Formula; Symmetry; Method; Remark; Formation energy [eV per atom]
TaNi₆Ga; P4/mmm; MS0; doubtful: it includes the strain energy of another functional's geometry; -0.34
W2HfSi2C5; P3m1; SevenNet-l3i5 (machine-learned potential); -; 0.23
Mg₂Hg₅STe₆; R3m; LDA; -; -0.36
Ag2Al2S3Te; C2; r2SCAN+D4; doubtful: it includes the strain energy of another functional's geometry; -0.80
BGa₃Al₄N₈; P3m1; r²SCAN; -; -1.08
PoTeSe₄; P2/m; rVV10; -; -0.04
Si₇C; Cm; SevenNet-0 (machine-learned potential); -; 0.20
PtAuCuZn; Pmmm; PBEsol; -; -0.30
ordered Cs₁.₅Na₀.₅Mo₀.₅W₀.₅O₄; P3m1; HSE06; -; -2.14
La₂ScAu; P4mm; HSE06; doubtful: it relaxed to a cell whose proportions differ from the given one's by over 8%; -0.38
La₂GaAl₂Ge; P6̄m2; LAK; doubtful: it includes the strain energy of another functional's geometry; -0.72
Pb2SSe2Te; P3m1; HSE06; doubtful: it includes the strain energy of another functional's geometry; -0.07